Q: What does r²SCAN+rVV10 give for AuCs₄CuP₂ in No. 12?
A: The a-axis electron effective mass is 0.30 m_0, the effective electron mass in the c direction is 0.42 m_0 and the effective electron mass in the b direction is 0.51 m_0.

Q: What does r²SCAN+rVV10 shifted to the HSE06 gap give for Cl₁₀MgO₆P₄ in No. 2?
A: The RI at 589 nm (almost normal to the bc plane) is 1.64, the refractive index at 589 nm in a direction 9° from the b axis is 1.67 and the RI at 589 nm (12° from the c axis) is 1.67.

Task: estimate the r²SCAN with spin–orbit coupling result for Sr2AlRuO6 in R-3m.
Answer: MAE density -0.36 MJ/m³ and E_MAE -0.27 meV per magnetic atom

Task: estimate the r2SCAN meta-GGA result for Ag₂MgSb in No. 123.
Answer: avg. Bader vol. (Mg) 6.4 Å^3, avg. Bader vol. (Ag) 21.6 Å^3 and avg. Bader vol. (Sb) 29.9 Å^3

Task: estimate the r2SCAN meta-GGA result for B₃Ir₃RhZn in No. 47.
Answer: calculated band-gap energy 0.0 eV

Q: What does r2SCAN meta-GGA give for Sc2TiZnC in P4/mmm?
A: The color coordinate L* is 74, the CIELAB a* is 0.00, the b* (CIELAB color) is -4 and the C* (CIELAB color) is 4.

Q: What does r²SCAN+rVV10 give for Se₆TaTi₂ in No. 162?
A: The unsigned quadrupole coupling constant (QCC) of Ta is 1027 MHz, the highest Ta NQR frequency is 220 MHz, the EFG Vzz (Se) is -2.95 ×10²¹ V/m² and the Se-site field-gradient asymmetry parameter is 0.56.

Task: estimate the r²SCAN+U result for Cl₂Cu₃O₄Ra₂ in No. 139.
Answer: onset of opposite-spin states below the top of the valence band 0.96 eV and energy of the other spin channel's band edge above the conduction band minimum 0.02 eV